Relaxed structures from a DFT study of Mn on Al's site at the As core of the 90° Shockley partial in AlAs (F-43m)

They can include metastable forms and reference structures, such as a clean host or a free molecule. Learned potentials proposed many of the starting structures, and made any amorphous part.

The defect in the dipole's cell (Al287As288Mn, charge -2, net moment 4 μB), relaxed in r2SCAN:
576
Lattice="19.6482 -19.728 0.0167 22.0094 19.728 -0.0284 0 0 16.0645" pbc="T T T"
As 20.436 -16.854 0.026
Al 22.732 -16.023 0.023
As 15.673 -13.567 0.018
As 22.634 -13.56 0.012
Al 17.997 -12.742 0.017
As 10.989 -10.262 0.027
As 17.976 -10.274 0.011
Al 20.299 -9.453 0.007
As 20.341 -6.989 0.005
Al 29.551 -6.2 0.011
Al 8.612 -6.122 0.022
Al 15.717 -6.148 0.001
As 36.289 -3.813 0.01
As 8.52 -3.666 0.024
As 29.632 -3.737 0
Al 3.819 -2.864 0.023
Al 18.211 -2.87 -0.002
Al 1.128 0.418 0.047
Al 7.934 0.404 0.043
As 35.451 2.806 0.005
As 21.196 2.876 -0.01
Al 30.64 3.662 0.047
Al 37.772 3.689 -0.002
Al 16.689 3.759 -0.005
As 30.641 6.147 0.039
As 16.755 6.2 0.001
As 23.637 6.174 -0.005
Al 19.052 7.004 -0.003
Al 25.97 6.989 0
Al 32.987 6.971 0.003
As 19.068 9.454 0.006
As 26.001 9.455 0.001
Al 14.459 10.222 0.018
Al 21.369 10.282 -0.001
Al 28.328 10.286 0.011
As 21.327 12.739 0.002
As 28.3 12.751 -0.001
Al 16.726 13.479 0.004
Al 23.633 13.566 -0.002
As 23.52 16.024 -0.005
Al 18.888 16.83 -0.004
As 3.461 -0.416 0.092
As 14.432 12.662 0.057
Al 31.96 -2.987 0.22
Al 13.978 0.615 0.25
As 32.539 -0.609 0.769
Al 11.654 0.606 1.362
As 34.806 -0.636 1.815
As 12.26 -3.575 1.861
As 28.841 -0.467 1.899
Al 24.38 0.426 1.919
As 10.97 2.932 1.921
As 16.97 -16.849 2.028
Al 19.28 -16.02 2.03
As 19.17 -13.56 2.023
As 26.066 -13.525 1.992
Al 14.47 -12.771 2.025
Al 21.481 -12.739 2.018
As 14.473 -10.283 2.018
As 21.451 -10.278 2.012
As 28.337 -10.278 1.993
Al 16.809 -9.453 2.02
Al 30.654 -9.523 2.003
Al 9.83 -9.398 2.038
Al 23.758 -9.448 2.009
As 30.646 -7.093 2.005
As 16.855 -6.981 2.022
As 23.791 -6.991 2.004
As 9.843 -6.903 2.028
Al 19.193 -6.162 2.013
Al 26.103 -6.18 1.997
Al 12.193 -6.06 1.957
As 5.036 -3.668 2.038
As 19.331 -3.698 2.015
As 26.201 -3.72 1.985
Al 35.164 -3.062 2.039
Al 21.673 -2.86 1.995
Al 28.513 -2.926 1.989
Al 14.703 -2.817 1.986
As 22.023 -0.41 1.979
Al 17.545 0.409 2.03
Al 39.322 0.423 2.003
As 4.229 2.87 2.01
As 17.768 2.87 2.003
As 24.695 2.878 1.983
Al 34.184 3.562 2.014
Al 20.072 3.706 2.004
Al 27.068 3.675 1.985
Al 6.49 3.756 1.968
Al 13.236 3.795 1.969
As 34.144 6.073 2.004
As 13.297 6.229 2.001
As 20.179 6.165 2.007
As 27.142 6.15 2.003
Al 8.715 7.011 1.956
Al 15.605 6.989 2.009
Al 22.49 6.999 2.005
Al 29.484 6.978 2.046
As 15.613 9.43 2.025
As 22.523 9.461 2.01
As 29.512 9.464 2.024
Al 17.909 10.253 2.018
Al 24.841 10.29 2.01
As 17.869 12.702 2.027
As 24.813 12.754 2.009
Al 20.156 13.548 2.012
Al 27.133 13.596 2.011
As 20.041 16.004 2.008
Al 22.325 16.849 2
As 22 19.304 2.007
Al 32.944 -6.321 2.114
Al 7.361 -2.791 2.067
As 15.271 -0.422 2.063
Al 4.657 0.425 2.072
As 31.746 2.786 2.114
As 32.905 -3.9 2.244
As 7.036 -0.341 2.187
Al 31.092 0.388 2.422
As 11.797 -0.388 3.677
Al 11.204 -2.76 3.932
Al 27.716 0.405 3.874
Al 35.739 0.392 3.945
As 20.44 -16.853 4.037
Al 22.739 -16.026 4.036
As 15.671 -13.573 4.03
As 22.628 -13.569 4.026
Al 17.997 -12.747 4.029
Al 24.926 -12.744 4.016
As 10.991 -10.278 4.038
As 17.977 -10.282 4.024
As 24.884 -10.292 4.015
Al 20.299 -9.459 4.02
Al 27.188 -9.494 4.005
Al 13.315 -9.406 4.019
As 27.185 -7.056 4.007
As 20.342 -6.997 4.015
As 13.338 -6.913 3.997
Al 29.503 -6.337 4.011
Al 22.659 -6.163 4.009
Al 15.697 -6.125 4.028
Al 8.687 -6.007 4.04
As 29.489 -3.921 3.985
As 15.803 -3.657 4.036
As 22.786 -3.704 4.001
As 8.719 -3.49 4.045
Al 3.794 -2.87 4.035
Al 18.187 -2.853 4.02
Al 25.107 -2.878 3.99
As 3.449 -0.419 4.029
As 25.403 -0.422 3.962
As 38.127 -0.428 3.957
Al 1.124 0.42 4.021
Al 14.093 0.391 4.037
Al 20.92 0.42 4.018
As 28.213 2.836 4.017
As 35.444 2.846 4.013
As 14.325 2.864 3.963
As 21.211 2.874 4.006
As 7.566 3.013 4.002
Al 16.623 3.688 4.003
Al 23.542 3.708 3.996
Al 37.782 3.687 4.001
Al 9.867 3.783 3.952
As 16.722 6.147 4.017
As 9.859 6.228 3.958
As 23.651 6.174 4.007
Al 12.157 7.015 4.005
Al 19.025 6.974 4.015
Al 25.983 6.998 4.009
Al 32.992 6.952 4.02
As 12.15 9.448 4.011
As 19.053 9.43 4.023
As 26.025 9.473 4.013
Al 14.467 10.203 4.044
Al 21.355 10.27 4.018
Al 28.354 10.326 4.025
As 21.315 12.729 4.02
As 28.362 12.813 4.014
Al 16.72 13.501 4.045
Al 23.62 13.559 4.014
As 23.501 16.017 4.009
Al 18.876 16.846 4.009
As 36.28 -3.777 4.081
As 18.578 -0.411 4.076
Al 30.628 3.628 4.119
As 30.644 6.116 4.07
As 14.45 12.631 4.088
Al 31.709 -3.047 4.226
Al 8.054 0.615 4.278
As 31.169 -0.629 4.714
Al 10.373 0.605 5.386
As 28.879 -0.629 5.759
As 10.983 2.938 5.939
As 16.951 -16.856 6.042
Al 19.268 -16.031 6.043
As 19.16 -13.569 6.04
As 26.062 -13.526 6.039
Al 14.506 -12.733 6.041
Al 21.473 -12.749 6.035
As 14.489 -10.257 6.024
As 21.44 -10.288 6.03
As 28.337 -10.28 6.014
Al 23.747 -9.461 6.021
Al 30.648 -9.503 6.037
Al 9.832 -9.408 6.047
Al 16.822 -9.445 6.031
As 30.636 -7.07 6.044
As 16.868 -6.981 6.022
As 23.77 -7.007 6.02
As 9.843 -6.912 6.043
Al 19.202 -6.163 6.023
Al 26.082 -6.216 6.017
Al 12.191 -6.063 6.026
As 26.15 -3.765 6.007
As 5.012 -3.697 6.032
As 19.34 -3.705 6.016
As 12.251 -3.574 6.025
Al 28.465 -3.049 5.989
Al 21.679 -2.868 6.013
Al 7.325 -2.807 6.036
As 34.791 -0.462 5.992
As 22.035 -0.42 6.017
Al 24.355 0.435 5.991
Al 39.289 0.413 5.979
As 4.217 2.875 6.033
As 17.745 2.865 6.016
As 24.681 2.885 6.01
Al 13.269 3.728 5.98
Al 20.062 3.692 6.01
Al 27.041 3.697 6.007
Al 6.488 3.754 6.035
As 13.292 6.179 6
As 20.173 6.154 6.019
As 27.135 6.165 6.022
As 34.193 6.152 6.031
Al 8.716 7.005 5.978
Al 15.595 6.973 6.028
Al 22.486 6.988 6.014
As 22.519 9.45 6.021
As 29.51 9.465 6.035
Al 17.907 10.246 6.033
Al 24.837 10.277 6.02
As 17.872 12.695 6.045
As 24.803 12.739 6.017
Al 20.154 13.557 6.026
Al 27.12 13.577 6.015
As 20.038 16.017 6.021
Al 22.324 16.858 6.015
As 22.005 19.316 5.996
Al 32.938 -6.292 6.099
Al 35.102 -2.922 6.062
Al 14.665 -2.795 6.063
As 6.757 -0.408 6.107
Al 4.483 0.414 6.072
Al 17.378 0.417 6.069
As 31.933 2.84 6.136
Al 34.272 3.678 6.059
Al 29.481 6.981 6.06
As 15.61 9.417 6.052
As 32.888 -3.863 6.171
As 14.993 -0.348 6.185
Al 32.514 0.436 6.429
As 10.227 -0.405 7.683
Al 10.84 -2.784 7.939
As 25.549 -0.42 7.938
Al 27.945 0.406 7.895
As 22.629 -13.565 8.044
Al 24.917 -12.706 8.033
As 17.975 -10.275 8.044
As 24.89 -10.259 8.031
Al 20.297 -9.454 8.04
Al 27.201 -9.467 8.022
Al 13.323 -9.433 8.038
As 13.367 -6.957 8.012
As 20.338 -6.99 8.037
As 27.211 -7.02 8.028
Al 15.717 -6.151 8.034
Al 22.658 -6.162 8.031
Al 29.52 -6.238 8.048
As 29.558 -3.794 8.035
As 15.852 -3.693 8.027
As 22.79 -3.699 8.026
Al 18.213 -2.871 8.03
Al 25.116 -2.865 8.014
As 18.582 -0.429 8.022
As 38.24 -0.429 8.008
Al 20.901 0.421 8.007
Al 35.891 0.353 8.037
As 7.629 2.879 8.015
As 21.197 2.873 8.021
As 28.246 2.853 7.99
As 14.406 3.014 8.015
Al 23.528 3.71 8.017
Al 37.779 3.691 8.037
Al 9.884 3.768 7.953
Al 16.69 3.757 8.028
As 9.855 6.211 7.982
As 16.756 6.198 8.037
As 23.637 6.171 8.026
Al 12.162 6.986 8.008
Al 19.053 7.002 8.03
Al 25.969 6.987 8.031
Al 32.992 6.957 8.048
As 12.156 9.423 8.017
As 19.07 9.452 8.038
As 26.001 9.453 8.031
Al 21.369 10.284 8.03
Al 28.327 10.287 8.04
As 21.326 12.741 8.031
As 28.3 12.752 8.029
Al 16.707 13.518 8.042
Al 23.632 13.568 8.027
As 23.519 16.026 8.019
Al 18.866 16.841 8.029
As 20.43 -16.856 8.054
Al 22.727 -16.027 8.053
As 15.674 -13.566 8.053
Al 17.997 -12.742 8.051
As 10.99 -10.273 8.06
Al 8.613 -6.123 8.053
As 36.254 -3.764 8.057
As 8.521 -3.666 8.055
Al 3.817 -2.861 8.051
As 3.45 -0.415 8.112
Al 1.112 0.415 8.057
Al 7.936 0.404 8.074
As 35.463 2.819 8.058
Al 30.65 3.619 8.117
As 30.651 6.113 8.063
Al 14.457 10.23 8.056
As 14.424 12.671 8.1
Al 31.854 -3.004 8.211
Al 13.978 0.616 8.283
As 32.235 -0.634 8.573
Al 11.654 0.607 9.395
As 12.261 -3.576 9.893
As 26.066 -13.525 10.024
As 21.448 -10.281 10.046
As 28.339 -10.276 10.026
Al 23.755 -9.451 10.043
Al 30.656 -9.516 10.038
As 30.648 -7.087 10.04
As 23.784 -6.995 10.039
Al 19.193 -6.163 10.047
Al 26.095 -6.186 10.034
Al 12.194 -6.06 9.988
As 19.331 -3.699 10.049
As 26.186 -3.728 10.027
Al 21.673 -2.862 10.032
Al 28.495 -2.931 10.038
Al 14.704 -2.817 10.018
As 28.789 -0.474 9.971
As 34.76 -0.521 9.993
As 22.02 -0.412 10.013
Al 24.375 0.424 9.957
Al 39.336 0.419 10.022
As 4.227 2.87 10.04
As 10.97 2.933 9.954
As 17.77 2.868 10.036
As 24.694 2.876 10.013
Al 20.073 3.704 10.035
Al 27.066 3.675 10.021
Al 6.489 3.755 10
Al 13.236 3.796 10.001
As 34.147 6.062 10.049
As 13.297 6.231 10.035
As 20.181 6.163 10.038
As 27.142 6.151 10.031
Al 8.715 7.013 9.989
Al 15.604 6.993 10.043
Al 22.491 6.999 10.036
As 22.524 9.461 10.039
As 29.512 9.463 10.046
Al 17.908 10.258 10.043
Al 24.841 10.291 10.039
As 17.868 12.706 10.044
As 24.812 12.755 10.038
Al 20.155 13.552 10.038
Al 27.132 13.597 10.041
As 20.041 16.006 10.029
Al 22.325 16.849 10.025
As 22.011 19.304 10.025
As 16.969 -16.851 10.066
Al 19.277 -16.023 10.063
As 19.171 -13.562 10.056
Al 14.469 -12.775 10.064
Al 21.48 -12.741 10.051
As 14.473 -10.285 10.053
Al 16.809 -9.453 10.054
Al 9.83 -9.399 10.069
As 16.855 -6.981 10.055
As 9.843 -6.903 10.059
Al 32.933 -6.26 10.142
As 5.035 -3.667 10.067
Al 35.143 -2.922 10.082
Al 7.36 -2.79 10.097
As 15.273 -0.423 10.094
Al 4.65 0.424 10.096
Al 17.547 0.407 10.061
Al 34.195 3.543 10.079
Al 29.486 6.976 10.066
As 15.611 9.435 10.06
As 32.892 -3.832 10.245
As 7.031 -0.341 10.215
As 31.757 2.76 10.165
Al 31.064 0.358 10.431
As 11.796 -0.388 11.709
Al 27.691 0.415 11.934
Al 24.927 -12.742 12.049
As 24.886 -10.291 12.047
Al 27.191 -9.49 12.037
As 27.19 -7.053 12.041
As 20.343 -6.996 12.05
As 13.338 -6.91 12.029
Al 29.507 -6.324 12.045
Al 22.659 -6.162 12.045
As 29.509 -3.912 12.023
As 22.786 -3.704 12.04
Al 25.107 -2.877 12.034
Al 11.203 -2.759 11.963
As 25.385 -0.421 12.007
As 38.247 -0.424 12.025
Al 1.13 0.419 12.047
Al 35.878 0.371 11.984
As 28.209 2.846 12.048
As 14.326 2.864 11.995
As 21.211 2.874 12.038
As 7.566 3.014 12.034
Al 16.624 3.688 12.035
Al 23.542 3.708 12.027
Al 37.777 3.689 12.044
Al 9.867 3.786 11.984
As 16.723 6.146 12.047
As 9.86 6.231 11.992
As 23.652 6.174 12.038
Al 12.158 7.02 12.038
Al 19.027 6.974 12.044
Al 25.984 7.001 12.038
As 19.055 9.429 12.047
As 12.152 9.454 12.045
As 26.025 9.476 12.043
Al 21.356 10.27 12.047
As 21.316 12.729 12.046
As 28.361 12.814 12.043
Al 23.621 13.56 12.043
As 23.502 16.017 12.036
Al 18.893 16.85 12.04
As 20.439 -16.854 12.07
Al 22.739 -16.027 12.068
As 15.679 -13.57 12.066
As 22.629 -13.569 12.059
Al 18 -12.745 12.062
As 10.991 -10.272 12.07
As 17.98 -10.279 12.057
Al 20.3 -9.457 12.053
Al 13.315 -9.403 12.051
Al 15.698 -6.124 12.06
Al 8.686 -6.005 12.07
As 36.297 -3.781 12.069
As 15.803 -3.656 12.068
As 8.717 -3.488 12.076
Al 3.794 -2.871 12.066
Al 18.186 -2.853 12.053
As 3.453 -0.419 12.058
As 18.577 -0.411 12.109
Al 14.093 0.391 12.069
Al 20.919 0.42 12.053
As 35.46 2.83 12.076
As 30.637 6.137 12.087
Al 32.99 6.958 12.055
Al 14.463 10.227 12.072
Al 28.355 10.326 12.051
As 14.445 12.66 12.109
Al 16.725 13.509 12.059
Al 30.626 3.653 12.154
Al 31.721 -2.988 12.25
Al 8.05 0.615 12.308
As 31.258 -0.579 12.766
Al 10.371 0.605 13.417
As 28.921 -0.612 13.772
As 28.342 -10.274 14.047
As 26.176 -3.756 14.044
Al 28.492 -3.019 14.016
Al 21.677 -2.866 14.049
As 34.875 -0.533 13.973
Al 24.346 0.439 14.031
Al 39.362 0.417 14.03
As 10.982 2.938 13.97
As 17.745 2.865 14.048
As 24.678 2.889 14.043
Al 13.269 3.728 14.012
Al 20.062 3.694 14.042
Al 27.037 3.705 14.035
As 13.293 6.179 14.03
Al 8.718 7.01 14.011
Al 22.488 6.989 14.046
As 24.802 12.74 14.05
Al 27.12 13.575 14.047
As 22.057 19.314 14.047
As 16.962 -16.856 14.082
Al 19.273 -16.028 14.08
As 19.166 -13.565 14.073
As 26.064 -13.523 14.071
Al 14.505 -12.727 14.07
Al 21.478 -12.745 14.068
As 14.492 -10.251 14.056
As 21.445 -10.284 14.063
Al 23.752 -9.456 14.053
Al 30.652 -9.493 14.07
Al 9.831 -9.401 14.077
Al 16.824 -9.442 14.063
As 30.648 -7.059 14.074
As 16.869 -6.978 14.055
As 23.78 -7.002 14.054
As 9.842 -6.906 14.075
Al 32.946 -6.263 14.129
Al 19.203 -6.161 14.057
Al 26.093 -6.206 14.051
Al 12.19 -6.06 14.057
As 5.01 -3.698 14.065
As 19.338 -3.703 14.051
As 12.251 -3.572 14.057
Al 35.166 -2.948 14.069
Al 7.323 -2.807 14.068
Al 14.664 -2.794 14.095
As 6.755 -0.408 14.14
As 22.028 -0.418 14.056
Al 4.481 0.414 14.106
Al 17.378 0.418 14.101
As 4.217 2.876 14.066
As 31.881 2.897 14.149
Al 34.227 3.679 14.077
Al 6.489 3.755 14.067
As 20.174 6.156 14.05
As 27.134 6.173 14.054
As 34.196 6.161 14.063
Al 15.595 6.976 14.056
Al 29.479 6.992 14.085
As 15.61 9.421 14.074
As 22.519 9.451 14.053
As 29.509 9.474 14.066
Al 17.91 10.242 14.058
Al 24.838 10.277 14.052
As 17.878 12.687 14.06
Al 20.16 13.551 14.057
As 20.05 16.008 14.05
Al 22.335 16.853 14.051
As 32.92 -3.831 14.197
As 14.992 -0.348 14.217
Mn 32.658 0.521 14.537
As 10.225 -0.404 15.715
Al 27.962 0.416 15.889
Al 35.949 0.352 15.937
As 13.367 -6.953 16.045
Al 25.123 -2.858 16.04
Al 10.839 -2.784 15.972
As 25.561 -0.413 15.97
As 38.282 -0.437 16.046
Al 20.897 0.424 16.043
As 7.629 2.879 16.048
As 28.242 2.864 16.019
As 14.406 3.014 16.046
Al 23.528 3.714 16.05
Al 9.884 3.767 15.985
As 9.855 6.21 16.014
Al 12.162 6.984 16.039
As 12.156 9.421 16.047
Al 24.923 -12.698 16.065
As 24.901 -10.248 16.063
Al 13.323 -9.428 16.068
Al 27.213 -9.45 16.054
As 27.239 -6.996 16.06
Al 22.662 -6.159 16.062
As 15.851 -3.691 16.06
As 22.797 -3.696 16.057
As 18.579 -0.427 16.056
